First-principles data

Compound	Symmetry	Theory	Formation energy [eV/atom]
CoCu2F6	C2/m	r²SCAN+U	-2.0
InRh4Y	F-43m	DFT-r2SCAN	-0.5
Cr2Cu2O7	C2/c	r²SCAN+U	-1.4
La4CNCl2	P2/m	DFT-r2SCAN	-1.6